formula & space group & case & method & remark & electronic density of states near the Fermi level (within about 0.4 eV) [states/eV per atom] \\
\hline
Al$_{2}$CrCuPt$_{2}$Ti$_{2}$ & P$\bar{4}$m2 & Zr$_{\mathrm{Ti}}$, 1/8 substitution & r2SCAN & - & 0.452 \\
NbO$_{4}$Ru & P$\bar{4}$2$_{1}$m & Se$_{\mathrm{O}}$ (next to 1 Nb and 2 Ru), 1/16 substitution & HSE06 & doubtful: the cell isn't fully relaxed & 0.064 \\